Simulation summary

| crystal | space group | case | method | remark | result |
|---|---|---|---|---|---|
| monoclinic ZrO2 | P21/c | defect pair of a calcium-on-zirconium substitution and a titanium-on-zirconium substitution, q = -2 | r2SCAN meta-GGA | such values missed their lab check | O 1s initial-state CLS (binding-energy scale, perfect-crystal reference) of one atom at a distance of 3.1 Å from the defect centre -0.73 eV; O 1s initial-state CLS (binding-energy scale, perfect-crystal reference) of one atom at a distance of 3.2 Å from the defect centre -0.34 eV; O 1s initial-state CLS (binding-energy scale, perfect-crystal reference) of one atom at a distance of 3.3 Å from the defect centre -0.83 eV; O 1s initial-state CLS (binding-energy scale, perfect-crystal reference) of one atom at a distance of 3.6 Å from the defect centre -0.30 eV; O 1s initial-state CLS (binding-energy scale, perfect-crystal reference) of one atom at a distance of 3.9 Å from the defect centre -0.68 eV; O 1s initial-state CLS (binding-energy scale, perfect-crystal reference) of one atom at a distance of 4.1 Å from the defect centre -0.34 eV |
| monoclinic HfO2 | P21/c | defect pair of an aluminum-on-hafnium substitution and a tantalum-on-hafnium substitution, q = 0 | r2SCAN meta-GGA | such values missed their lab check | O 1s BE(defective) − BE(pristine), initial state only, single atom, higher-valued of 2 kinds of site at 2.9 Å from the defect centre -0.03 eV; initial-state ΔEB(O 1s), defective minus perfect crystal, for a single atom 3.1 Å from the defect centre (lower signed value of 2 site types there) -0.23 eV; O 1s BE(defective) − BE(pristine), initial state only, single atom, higher-valued of 2 kinds of site at 3.1 Å from the defect centre 0.39 eV; O 1s initial-state CLS (binding-energy scale, perfect-crystal reference) of one atom at a distance of 3.2 Å from the defect centre 0.16 eV; O 1s initial-state CLS (binding-energy scale, perfect-crystal reference) of one atom at a distance of 3.7 Å from the defect centre -0.19 eV; O 1s initial-state CLS (binding-energy scale, perfect-crystal reference) of one atom at a distance of 3.8 Å from the defect centre 0.22 eV |